ωB97M-V/SMD//B3LYP-D4 predicts that the first transition state for oxidising the Ga-P bond of the cluster Ga(OH)2(H2O)-PH2 (modelling GaP) with H2O2 in water (2 further explicit waters, etchant at 1 mol/L, multistep oxidation; at this point: Ga-O forms and 2 H transfers) has a Wiberg bond index of the Ga–P bond to the leaving group of 0.94, a partial charge on the central Ga from IAO population analysis of 1.05 e, an IAO atomic charge on the departing P atom of -0.22 e and a Ga-O Wiberg bond order (forming bond) of 0.39.